r²SCAN predicts that the (20-21) surface of ThMn2Co3 [P6/mmm] has a γ_surf of 1.81 J/m2.

HSE predicts that CaGe4O9 [C2] has a computed energy gap of 5.10 eV.

r²SCAN gives a (11-20)-oriented surface of calcium lead ruthenium oxide CaPb2RuO6 [R-3, rhombohedral] (remark: perhaps lowered by a distortion) a γ_surf of 0.68 J/m2.

Boltzmann equation in r²SCAN+U gives Mn3CrP4O16 [P1, triclinic] (temperature: 300) (remark: without scattering by spins) a mean phonon thermal conductivity κph at room temperature calculated using r2SCAN with a Hubbard U correction of 5.87 W/(m·K), a lowest directional κL at room temperature (r2SCAN+U, phonon BTE) of 5.52 W/(m·K) and a κL,max/κL,min at room temperature from the r²SCAN+U phonon BTE of 1.11.

r²SCAN+rVV10 predicts that chalcopyrite ZnSiSb2 (001) (remark: may be polar) has a γ_surf of 0.87 J/m2.

r²SCAN predicts that Sc5AsSe4 [Immm, orthorhombic] has a ΔHf of -1.79 eV per atom.

r²SCAN+rVV10 predicts that intermetallic TiTaMo [C2/m, monoclinic] has a total magnetic moment per atom of 0.00 μB/atom.

G0W0 from r²SCAN predicts that the nickel selenide Ni2Se3 [P-31c, trigonal] has an inelastic lifetime τ of 2 eV electrons in the G0W0 approximation of 2.3 fs, an inelastic mean free path of electrons at 2 eV from one-shot GW of 0.6 nm, an inelastic mean free path of electrons at 5 eV from one-shot GW of 1.5 nm, a hot-hole lifetime at 2 eV (G0W0) of 4.7 fs and a hole IMFP at 2 eV (G0W0) of 0.4 nm.

r²SCAN+rVV10 gives intermetallic SrZnBi2 (041) [Cmcm, orthorhombic] a work function φ of 4.00 eV.

r²SCAN gives the (10-10) surface of La2Si3O9 [P63/m] a γ_surf of 0.90 J/m2.

r²SCAN+rVV10 gives the (010) surface of AgZnGaTe3 [Cm] an E_vac − E_VBM of 5.32 eV.

r²SCAN predicts that NaCl-type ThGe has a total magnetic moment per atom of 0.00 μB/atom.

r²SCAN predicts that intermetallic CaPd5 [P6/mmm, hexagonal] has a shear modulus of 53 GPa and a Young's modulus of 139 GPa.

G0W0 from r²SCAN (with r²SCAN's spin-orbit coupling added) gives the barium tungsten nitride BaWN3 [P2_1/c, monoclinic] a computed minimum direct band gap (G0W0+SOC) of 2.34 eV and a computed direct QP gap minus fundamental QP gap (G_0W_0, SOC included) of 0.05 eV.

r²SCAN+rVV10 gives ZnAlAsSe [R3m] a shear modulus of 37 GPa and a Young's modulus of 95 GPa.

r²SCAN+DMFT at 600 K with a fixed double counting, paramagnetic, with an assumed rate for phonons predicts that intermetallic TaMn2 [P6_3/mmc, hexagonal] has a ρ_DMFT(600 K) of 84 uOhm cm.

r²SCAN gives the thorium osmium aluminum boride ThOs2Al2B [P4/mmm, tetragonal] a shear modulus of 120 GPa and a Young's modulus of 294 GPa.

r²SCAN gives intermetallic ScTi [P-6m2, hexagonal] a r.m.s. velocity on the Fermi surface of 2.09 10⁵ m/s, an a-axis plasma frequency of 2.50 eV, a b-axis plasma frequency of 2.50 eV and an intraband plasma frequency for c-axis polarisation of 2.60 eV.

r²SCAN gives the lanthanum silver silicide LaAg4Si2 [Cmmm, orthorhombic] a second-largest principal plasma energy ħω_p as a fraction of the largest of 0.89, a solar absorption efficiency of a flat surface of 39 %, a light transmittance τv of a layer of thickness 10 nm under daylight illumination of 32 %, a quasi-static Q_LSPR (−ε1/ε2) at 633 nm of 0.15, an optical reflectance for 633 nm light of 53 % and a difference in %R between polarizations (λ = 633 nm) of 17 points.

r²SCAN+U gives FeInB2O6 [R-3, rhombohedral] a mean atomic volume of 9.7 Å3/atom.

r²SCANh predicts that the manganese palladium sulfide Mn5PdS8 [C2/m, monoclinic] has a computed energy gap of 0.00 eV.

HSE gives PtSeS [P3m1, trigonal] a computed energy gap of 0.68 eV.

fully quasi-harmonic phonons in HSE06 (with r²SCAN's k-mesh correction) gives the samarium palladium antimonide SmPdSb2 [P4/nmm, tetragonal] a full-QHA orientation-averaged linear expansion coefficient αL at room temperature with the HSE06 hybrid functional of 14.6 ppm/K.

r²SCAN+rVV10 gives the (10-11) surface of In2MoO6 [P321] a γ_surf of 1.14 J/m2.

Boltzmann equation in r²SCAN gives the magnesium zinc sulfide Mg3ZnS4 [P-43m, cubic] a relative coherence contribution to the lattice thermal conductivity at room temperature (BTE, r2SCAN) of 1.53 %, a ratio of largest to smallest principal lattice thermal conductivity at room temperature from the phonon Boltzmann equation at the r²SCAN level of 1.00, a smallest eigenvalue of the κL tensor at room temperature (r2SCAN-BTE) of 17.73 W/(m·K), a ⟨Γ/ω⟩ (phonon BTE, r2SCAN, 300 K) of 0.77 % and a r²SCAN-calculated mean κph at room temperature of 17.73 W/(m·K).

GGA-PBEsol predicts that the copper mercury tin telluride Cu2HgSnTe4 [I-42m, tetragonal] has a mean atomic volume of 29.5 Å3/atom.

r²SCAN predicts that Rb2SiAs2 [Ibam, orthorhombic] has a κL along a at room temperature (BTE, r2SCAN) of 0.82 W/(m·K), a b-axis lattice thermal conductivity at room temperature from the Boltzmann transport equation with r2SCAN of 0.67 W/(m·K), a r2SCAN BTE lattice thermal conductivity along c at room temperature of 2.47 W/(m·K), a Λ50 at room temperature (phonon BTE, r2SCAN) of 16.6 nm, an isotropic average of the lattice thermal conductivity tensor at room temperature without isotopic disorder (phonon Boltzmann equation, r2SCAN meta-GGA) of 1.33 W/(m·K) and a proportion of heat-carrying phonon scattering due to four-phonon interactions in an r2SCAN BTE calculation at room temperature of 9.8 %.

r²SCAN predicts that B1 yttrium monotelluride has a hyperbolic window width ΔE of 0.00 eV, a chroma in the L*a*b* color space of 44, a lightness index L* of 60, a color coordinate a* of 17, a b* of 41 and a smallest principal plasma frequency ħω_p of 5.82 eV.

r²SCAN, with independent particles predicts that the niobium copper silicide Nb5Cu4Si4 [I4/m, tetragonal] has a k_film(365 nm) of 2.57 and a n (film, λ = 365 nm) of 2.91.

r²SCAN predicts that Pr3O4I [Cmcm, orthorhombic] has a mean atomic volume of 20.8 Å3/atom.

r²SCAN+rVV10 gives the calcium cadmium oxide Ca3CdO4 [Pmmn, orthorhombic] a total magnetic moment per atom of 0.00 μB/atom.

an optimally tuned hybrid (PBE-based, with a spin-orbit correction) predicts that ZrSi2O6 [C2/c, monoclinic] has a computed Eg^dir − Eg (optimally tuned hybrid) of 0.10 eV.